Simulation summary

reduced-density amorphous InGaZnO4 (ρ = 5.53 g cm⁻³), O atom (bonded to 1 In, 1 Ga and 2 Zn; 3.26 Å from the defect) at an O vacancy holding one H (charge +1; as H on metal; the missing O was bonded to 1 In and 2 Zn; nearest metals Zn at 1.5 Å, Zn at 1.6 Å, In at 2.5 Å, Ga at 2.9 Å and Zn at 3.4 Å) / r2SCAN (remark: not checked against measurements; a learned potential made the glass; without the cell's charged background, about 0.2 eV higher per unit of positive charge; with the core hole its sign may differ) / initial-state O 1s core-level shift (CLS) from the mean O binding energy in the defect-free film: 0.17 eV / initial-state ΔBE(O 1s) vs. the same atom without the defect: -0.10 eV